DFT results

Calculations on C₂H₂ adsorbed on monolayer MoS₂ (freestanding) (undissociated, 0.72 molecules/nm²) with r2SCAN+rVV10 yield a shortest nonbonded distance from C of the adsorbed species to S of the substrate surface of 3.55 Å, a largest Δr(C–C) upon adsorption of 0.001 Å and a largest change in C–H bond distance upon adsorption of 0.001 Å.